Nb4Fe4CoSb4 (#215)
functional: r2SCAN+rVV10
density: 8.88 g/cm³
energy above competing phases: 148 meV/atom
cohesive energy: 4.97 eV/atom
states at Fermi level: 0.28 per eV per atom

Fe5Si3 (I4/mcm), (100) surface
functional: r2SCAN
surface energy: 2.24 J/m2

melanothallite (Cu2OCl2)
functional: r2SCAN+U
lead of the best altermagnetic order over the best other: -3.1 meV per magnetic atom

ScAl3C3 (#61)
functional: derived from HSE06 under pressure (with r2SCAN's cells and pressures)
size of the slope of the HSE06 band gap with the logarithm of the volume: 0.85 eV